With PBEsol, we obtain for ordered Hf₀.₅Ti₀.₅CrN₂ [P2/m, No. 10] an E_form of -1.3 eV/atom.